At the r2SCAN+U level, KMnF4 (P2_1/c, monoclinic) shows a mass density of 3.18 g/cm^3 and an energy above the convex hull of competing phases of 9 meV/atom.